| Formula | Case | Method | Remark | −log₁₀ K_a (T = 25 °C) |
|---|---|---|---|---|
| acid dissociation [Hf(C6H5O7)(OH)(H2O)3] ⇌ [Hf(C6H5O7)(OH)2(H2O)2]⁻ + H⁺ in water | ligand, in any protonation state: citrate | LC-ωPBE-D3(BJ)/SMD//B3LYP-D4 with no outer waters and a literature proton hydration energy | the same calculation in ωB97M-V/SMD missed its lab check; the method's mean absolute error on like measurements is 4.1 log units | 5.1 |
| aqueous equilibrium [Fe(C2H7O7P2)(H2O)4]²⁺ + H2O ⇌ [Fe(C2H7O7P2)(OH)(H2O)4]⁺ + H⁺ | ligand, in any protonation state: 1-hydroxyethane-1,1-diphosphonate | r²SCAN-D4/SMD//B3LYP-D4 with no outer waters and a literature proton hydration energy | the same calculation in ωB97M-V/SMD missed its lab check; the method's mean absolute error on like measurements is 4.0 log units | -5.2 |
| aqueous equilibrium [Al(C2H7O7P2)(H2O)4]²⁺ + H2O ⇌ [Al(C2H6O7P2)(H2O)5]⁺ + H⁺ | ligand, in any protonation state: 1-hydroxyethane-1,1-diphosphonate | PBE0-D3(BJ)/SMD//B3LYP-D4 with 12 explicit outer waters | the same calculation in ωB97M-V/SMD missed its lab check; the method's mean absolute error on like measurements is 2.2 log units | 0.4 |
| dissociation C2H4N4 ⇌ C2H3N4⁻ + H⁺ in water | ligand, in any protonation state: 3-amino-1,2,4-triazole | DLPNO-CCSD(T)/CBS//B3LYP-D4 plus ωB97M-V/SMD solvation with no outer waters and a literature proton hydration energy | the same calculation in ωB97M-V/SMD missed its lab check; the method's mean absolute error on like measurements is 3.2 log units | 15.3 |